Computed values

We ran r²SCAN on OsSn (P213, cubic) and found that its calculated density is 14.74 g/cm3, its formation energy with respect to competing phases is 457 meV/atom and its atomisation energy per atom is 5.23 eV/atom.